First-principles data

Compound & Symmetry & System & Method & V off-centering distance d$_{off}$ [Å] \\
\hline
zinc blende aluminum arsenide & #216 & substitutional vanadium on the Al site, charge state 0, 2 unpaired spins & r²SCAN & 0.01 \\
4H-SiC & P63mc & V on Si's site, 4H polytype, quasi-cubic (k) Si site, charge -1, 2 unpaired electrons & r²SCAN & 0.07 \\